α-cristobalite SiO2(101) slab with 4.9 single Si–OH groups per square nanometer of surface, reaction O-H* + AlH3(NMe3) → O-AlH2(NMe3)* + H2 (first ligand exchange), 1.63 nm² cell | HSE06-D3(BJ)//r2SCAN+rVV10 (remark: r2SCAN+rVV10 missed its lab check on barriers) | intrinsic activation energy (adsorbed state to transition state): 0.43 eV | energy of the activated complex with the isolated reactants taken as zero: -0.40 eV | E(TS) − E(adsorbed products): 1.65 eV
otherwise bare AlAs(110), reaction C2H5* + H* → C2H6(g) (recombinative desorption) at two bonded surface atoms (Al-C2H5 and As-H), 1.36 nm² cell | r2SCAN+rVV10 (remark: this method missed its lab check on barriers; a higher saddle may lie on the way) | activation barrier: 1.25 eV | reverse activation barrier measured from the adsorbed final state: 1.55 eV
H-saturated 4H-SiC(0001) surface, one H per top Si, reaction Si-H* + InMe3 → Si-InMe2* + CH4 (ligand exchange on a hydrogen-ended surface), 0.98 nm² cell | HSE06-D3(BJ)//r2SCAN+rVV10 (remark: not checked against measurements; on the hexagonally stacked one of this polytype's two terraces) | intrinsic activation energy (adsorbed state to transition state): 1.73 eV | energy of the activated complex with the isolated reactants taken as zero: 1.15 eV | E(TS) − E(adsorbed products): 2.45 eV | overall E_a (max. rise from any state to a later state, incl. desorption): 1.73 eV
Ge(100)-(2×1), with one H on each dimer atom, etch step (*Ge)2(*GeH)GeBr + HF(g) → (*Ge)2GeBrF + *GeH2 (HF breaking the Ge-Ge dimer bond), 1.28 nm² cell | rev-vdW-DF2//r2SCAN+rVV10 (remark: r2SCAN+rVV10 missed its lab check on barriers) | barrier height ΔE‡ above the adsorbed pre-reaction complex: 1.40 eV | transition-state energy minus the sum of the isolated reactant energies: 1.07 eV | activation energy of the reverse reaction: 1.37 eV
bare Co(0001) surface, reaction AlCl3 → AlCl2* + Cl* (dissociative adsorption), 0.84 nm² cell | RPBE//r2SCAN+rVV10 (remark: r2SCAN+rVV10 missed its lab check on barriers; a barrierless path may exist; a higher saddle may lie on the way; the saddle covers only a later part of the step; the saddle may be that of another motion) | activation energy relative to the initial point of the path: 0.10 eV | ΔE‡ measured from the infinitely separated reactants: -0.61 eV
amorphous Hf2Si2O5N2, reaction Hf-O + NH3 → Hf-NH2 + H-O of one molecule with one Hf-O bond, at one 2.24 Å bond picked for a low transition state, with the attacked Hf bonded to 6 O, and the leaving O to 1 Si and 2 Hf at angles of 98° and 142° to the bond | PBE0-D3(BJ) on r2SCAN+rVV10 geometries (remark: barely checked against measurements; a learned potential made the glass; other bonds change too; probably about 0.2 eV too low, to judge by coupled cluster on molecules; the search is unsure in glasses with a metal; includes the molecule's move from another atom, where it may react more easily) | E_act with respect to the molecule's most favorable state next to the bond: 0.35 eV
a-Si2N2O (1.7 NH2 nm⁻², 3.4 OH nm⁻², 3.4 NH nm⁻²), etch step (*N)(*O)2Si(NH2) + H2O(g) → (*N)(*O)2Si(OH) + NH3(g) (H2O replacing NH2), at the Si that starts bonded to O at 1.63, O at 1.64, N at 1.71 and N at 1.72 Å, whose 1.71 Å bond breaks, 1.18 nm² cell | rev-vdW-DF2//r2SCAN+rVV10 (remark: r2SCAN+rVV10 missed its lab check on barriers; its edge-sharing tetrahedra may be unusually reactive; one patch of a glass that a learned potential made; one site of one small amorphous model; the surface is metastable, as it has a lower form) | barrier height ΔE‡ above the adsorbed pre-reaction complex: 1.23 eV | transition-state energy minus the sum of the isolated reactant energies: 0.41 eV | E(TS) − E(adsorbed products): 1.28 eV
AlN(10-10) terminated by Al–NH2 and N–H groups (one per surface Al and N, respectively), reaction N-AlH2(NMe3)* + NH3 → N-AlH(NH2)(NMe3)* + H2 (co-reactant's ligand exchange; following N-H* + AlH3(NMe3) → N-AlH2(NMe3)* + H2; the grafted Al is bonded to one N and two NH2 of the surface), 0.93 nm² cell | HSE06-D3(BJ)//r2SCAN+rVV10 (remark: r2SCAN+rVV10 missed its lab check on barriers) | intrinsic activation energy (adsorbed state to transition state): 0.73 eV | energy of the activated complex with the isolated reactants taken as zero: 0.26 eV | E(TS) − E(adsorbed products): 0.97 eV | overall E_a (max. rise from any state to a later state, incl. desorption): 0.73 eV